{"formula": "amorphous Ga2O3", "case": "O atom (bonded to 3 Ga at 1.85 to 2.09 Å), defect-free, quenched sample 1", "xc": "DFT-r2SCAN", "remark": "such values missed their lab check; a learned potential made the glass", "nuclear quadrupole coupling constant C_Q of ¹⁷O [MHz]": 5.02, "asymmetry parameter of the nuclear quadrupole interaction": 0.42}
{"formula": "low-density a-InGaZnO4 (ρ = 5.24 g/cm³)", "case": "O atom (bonded to 1 In and 2 Ga at 1.85 to 2.08 Å), defect-free, quenched sample 3", "xc": "r2SCAN with semicore states", "remark": "such values missed their lab check; a learned potential made the glass", "nuclear quadrupole coupling constant C_Q of ¹⁷O [MHz]": 6.12}
{"formula": "a-InGaZnO (In:Ga:Zn = 2:3:1)", "case": "O atom (bonded to 1 In and 2 Ga at 1.84 to 2.16 Å), defect-free, quenched sample 1", "xc": "LAK on r2SCAN geometries", "remark": "such values missed their lab check; a learned potential made the glass", "nuclear quadrupole coupling constant C_Q of ¹⁷O [MHz]": 4.35}
{"formula": "a-InGaZnO (In:Ga:Zn = 1:3:2)", "case": "O atom (bonded to 2 Ga and 1 Zn; 3.22 Å from the defect) at an O vacancy (charge +2; the missing O was bonded to 1 In and 2 Ga; nearest metals Ga at 2.3 Å, In at 2.3 Å, Ga at 2.8 Å, Ga at 3.2 Å and Ga at 3.2 Å)", "xc": "HSE06 on r2SCAN geometries", "remark": "such values missed their lab check; a learned potential made the glass; the sign means little, as η is near 1", "nuclear quadrupole coupling constant C_Q of ¹⁷O [MHz]": 4.13}
{"formula": "amorphous In-Ga-Zn oxide (In:Ga:Zn = 2:1:1)", "case": "O atom (bonded to 1 In and 4 Zn; to 1 In and 3 Zn without the defect; 3.06 Å from the defect) at an O vacancy holding one H (charge -1; as H on metal; the missing O was bonded to 3 In and 1 Zn; nearest metals In at 2.0 Å, In at 2.1 Å, Zn at 2.3 Å, In at 2.5 Å and Zn at 3.3 Å)", "xc": "HSE06 on r2SCAN geometries", "remark": "such values missed their lab check; a learned potential made the glass; it may ionize in a larger cell; metals trap two of the electrons, and in HSE06 such forms are almost never as stable as charge +1; includes a lasting rearrangement of the glass", "nuclear quadrupole coupling constant C_Q of ¹⁷O [MHz]": 1.83}
{"formula": "a-InGaZnO (In:Ga:Zn = 3:1:2)", "case": "O atom (bonded to 4 In; 2.29 Å from the defect) at an O vacancy (charge +2; the missing O was bonded to 3 In and 1 Zn; nearest metals Zn at 1.9 Å, In at 2.3 Å, In at 2.4 Å, In at 2.6 Å and In at 3.4 Å)", "xc": "DFT-r2SCAN", "remark": "such values missed their lab check; a learned potential made the glass; includes a lasting rearrangement of the glass", "nuclear quadrupole coupling constant C_Q of ¹⁷O [MHz]": 0.91, "asymmetry parameter of the nuclear quadrupole interaction": 0.11}
{"formula": "a-InGaZnO (In:Ga:Zn = 1:1:2)", "case": "O atom (bonded to 2 In and 2 Zn; 2.87 Å from the defect) at an O vacancy holding one H (charge +1; as H on metal; the missing O was bonded to 1 In, 1 Ga and 2 Zn; nearest metals Zn at 1.9 Å, Ga at 1.9 Å, In at 2.2 Å, Zn at 2.4 Å and In at 3.4 Å)", "xc": "DFT-r2SCAN", "remark": "such values missed their lab check; a learned potential made the glass", "nuclear quadrupole coupling constant C_Q of ¹⁷O [MHz]": -2.61, "asymmetry parameter of the nuclear quadrupole interaction": 0.82}
{"formula": "a-InZnO (In:Zn = 1:3)", "case": "O atom (bonded to 4 Zn; 2.91 Å from the defect) at interstitial H (charge +1; as a hydroxyl; nearest metals Zn at 2.5 Å, Zn at 2.5 Å, Zn at 2.5 Å, Zn at 2.6 Å and Zn at 2.7 Å)", "xc": "HSE06 on r2SCAN geometries", "remark": "such values missed their lab check; a learned potential made the glass", "nuclear quadrupole coupling constant C_Q of ¹⁷O [MHz]": -3.33}
{"formula": "a-InGaZnO (In:Ga:Zn = 10:1:1)", "case": "O atom (bonded to 2 In and 1 Ga; 3.18 Å from the defect) at an O vacancy (charge +2; the missing O was bonded to 3 In; nearest metals In at 2.3 Å, In at 2.5 Å, In at 3.0 Å, In at 3.2 Å and In at 3.5 Å)", "xc": "LAK on r2SCAN geometries", "remark": "such values missed their lab check; a learned potential made the glass", "nuclear quadrupole coupling constant C_Q of ¹⁷O [MHz]": 4.74}
{"formula": "a-InGaZnO (In:Ga:Zn = 2:1:3)", "case": "O atom (bonded to 2 In and 2 Zn; 3.24 Å from the defect) at an O vacancy (charge +2; the missing O was bonded to 2 In and 2 Zn; nearest metals Zn at 2.5 Å, Zn at 2.5 Å, In at 2.5 Å, In at 3.0 Å and Zn at 3.1 Å)", "xc": "LAK on r2SCAN geometries", "remark": "such values missed their lab check; a learned potential made the glass", "nuclear quadrupole coupling constant C_Q of ¹⁷O [MHz]": -2.19}
{"formula": "amorphous In2O3", "case": "O atom (bonded to 4 In at 2.13 to 2.31 Å), defect-free, quenched sample 4", "xc": "HSE06 on r2SCAN geometries", "remark": "such values missed their lab check; a learned potential made the glass", "nuclear quadrupole coupling constant C_Q of ¹⁷O [MHz]": 1.99}
{"formula": "amorphous In-Ga-Zn oxide (In:Ga:Zn = 4:2:3)", "case": "O atom (bonded to 2 In and 1 Ga; 2.77 Å from the defect) at an O vacancy (charge +2; the missing O was bonded to 3 In; nearest metals In at 2.3 Å, In at 2.4 Å, In at 2.7 Å, Ga at 3.0 Å and Zn at 3.1 Å)", "xc": "DFT-r2SCAN", "remark": "such values missed their lab check; a learned potential made the glass; includes a lasting rearrangement of the glass", "nuclear quadrupole coupling constant C_Q of ¹⁷O [MHz]": 4.58, "asymmetry parameter of the nuclear quadrupole interaction": 0.85}